DFT results

## cubic Ca2SnGeO6 (Fm-3m, no. 225)
DFT-r2SCAN results
net magnetization: 0.00 μB/atom

## trigonal KGeSiH (P3m1, no. 156)
G₀W₀@r²SCAN (with r²SCAN's spin-orbit coupling added) results
calculated direct QP gap (G₀W₀+SOC): 1.91 eV
calculated difference between the direct and fundamental band gaps (G0W0+SOC): 0.06 eV